Computed values

Nb2BiO6 (space group C2/m) was studied in PBEsol, where its density of states within about 0.2 eV of the Fermi level equals 0.436 states/eV per atom, its shear modulus (Hill average) equals 38.69 GPa, its Young's modulus (Hill average) equals 104.9 GPa, its Poisson's ratio (Hill average) equals 0.355, its longitudinal speed of sound in a polycrystal equals 5.184 km/s and its transverse speed of sound in a polycrystal equals 2.458 km/s.
Within r²SCAN, Nb4Ag (space group I4/m) is found to have a density of states within about 0.2 eV of the Fermi level of 0.833 states/eV per atom, a shear modulus (Hill average) of 50.69 GPa, a Young's modulus (Hill average) of 137.4 GPa, an elastic constant C11 of 222.3 GPa, an elastic constant C12 of 113.4 GPa and an elastic constant C13 of 130.8 GPa.
Within PBEsol, B20 CrGe (space group P2_13) (ε_biax = -1% in the (001) plane) is found to have a density of states within about 0.2 eV of the Fermi level of 0.975 states/eV per atom, a spin polarisation near the Fermi level of 26.77 %, a largest spin moment on one atom of 0.730 μB, an energy relative to the unstrained cell of 3.122 meV/atom and a mean in-plane stress, positive in tension of -3.651 GPa.
Within PBEsol, Ir2MnZn5 (space group I4/mmm) is found to have a density of states within about 0.2 eV of the Fermi level of 0.481 states/eV per atom, a spin polarisation near the Fermi level of -36.35 % and a largest spin moment on one atom of 3.242 μB.
Within LDA, PbSnBi2 (space group I-42d) is found to have a density of states within about 0.2 eV of the Fermi level of 0.701 states/eV per atom.
TaVCo2 (space group P2_1/m) (at p = 4 GPa) was studied in PBEsol, where its density of states within about 0.2 eV of the Fermi level equals 0.772 states/eV per atom.
Within PBEsol, CoNi2Cu2 (space group Imm2) (lattice fixed to that of RuNi2Cu2) is found to have a density of states within about 0.2 eV of the Fermi level of 0.981 states/eV per atom, a spin polarisation near the Fermi level of -60.62 % and a largest spin moment on one atom of 1.727 μB.
Au3InBi (space group P3m1) was studied in LDA, where its density of states within about 0.2 eV of the Fermi level equals 0.348 states/eV per atom.
Within SCAN+rVV10, LaPdIn (space group P-6m2) is found to have a density of states within about 0.2 eV of the Fermi level of 0.777 states/eV per atom and a mean Fermi velocity of 4.470 10⁵ m/s.
NiCu6 (space group C2/m) was studied in HSE06, where its density of states within about 0.2 eV of the Fermi level equals 0.275 states/eV per atom.
RhNiCu3Al5 (space group P4mm) (-2% biaxial strain in the (100) plane) was studied in PBEsol, where its density of states within about 0.2 eV of the Fermi level equals 0.284 states/eV per atom, its energy relative to the unstrained cell equals 4.565 meV/atom and its mean in-plane stress, positive in tension equals -2.740 GPa.
Within PBEsol, Cd2Y3 (space group P4/mmm) (at 6 GPa) is found to have a density of states within about 0.2 eV of the Fermi level of 1.278 states/eV per atom.
Within LDA (VWN), LaPdAl5 (space group P4/mmm) is found to have a density of states within about 0.2 eV of the Fermi level of 0.421 states/eV per atom.
Within LDA, Ti2Co2Ag (space group P4/mbm) is found to have a density of states within about 0.2 eV of the Fermi level of 0.658 states/eV per atom.
MnFe2Pt2Co (space group P4/mmm) was studied in r²SCAN, where its density of states within about 0.2 eV of the Fermi level equals 0.389 states/eV per atom, its spin polarisation near the Fermi level equals -36.51 % and its largest spin moment on one atom equals 4.057 μB.
ZrCu4Cd (space group F-43m) was studied in LDA, where its density of states within about 0.2 eV of the Fermi level equals 0.208 states/eV per atom.